First-principles data

crystal & case & functional & remark & formation energy relative to H$_2$(g) [eV] \\
\hline
H atom adsorbed on Mo(321) at a (CH$_3$)$_3$CN precoverage of 3.0 nm⁻² & slab cell with a surface area of 1.67 nm² & RPBE//rev-vdW-DF2 & the same calculation in rev-vdW-DF2 missed its lab check on clean surfaces; the layer has a lower arrangement that the search missed; the search may have missed a lower arrangement of the layer & -0.72 \\